Pt$_9$CuSb$_2$ in P4/mmm, tetragonal | r²SCAN | CIELAB lightness L* 83 | a* 1 | color parameter b* 0.00 | metric chroma C*$_{ab}$ 1